Q: What does r2SCAN meta-GGA give for a neutral As vacancy (site 3 of 4) in AlAs4Ga4P in P1, triclinic (30 atoms per supercell)?
A: The calculated largest energy gap near the Fermi level is 0.375 eV and the calculated energy of the lowest unoccupied state relative to the highest occupied state is 0.000 eV.

Task: estimate the optB88-vdW result for B on the Si site (site 5 of 5) in C6Si5Sn in P3m1, trigonal (on 1 of 20 sublattice sites).
Answer: calculated largest energy gap near the Fermi level 1.345 eV and calculated energy of the lowest unoccupied state relative to the highest occupied state 0.000 eV